First-principles data

Q: What does r2SCAN give for an O atom (bonded to 2 In and 2 Zn; 2.81 Å from the defect) at an O vacancy (charge 0; the missing O was bonded to 2 In, 1 Ga and 1 Zn; nearest metals Ga at 1.4 Å, Zn at 1.6 Å, In at 2.5 Å, In at 2.9 Å and Ga at 3.1 Å) in amorphous InGaZnO4 of low density (5.53 g/cm³) (remark: such values missed their lab check; a learned potential made the glass)?
A: The NQCC C_Q for ¹⁷O is -2.27 MHz and the EFG tensor asymmetry is 0.38.